Computed values

rMS-RPBEl predicts that the (110) surface of MoMnFeAl [F-43m] (8.2 Å film) (remark: doubtful: it includes the strain energy of another functional's geometry) has a surface energy of 2.59 J/m².
DFT (LDA) predicts that Bi substituting for Te (next to 4 Hg) in Hg2ZnTe3 [I-4m2] (1 in 15) (remark: doubtful: it includes the strain energy of another functional's geometry) has a substitution energy of 1.23 eV.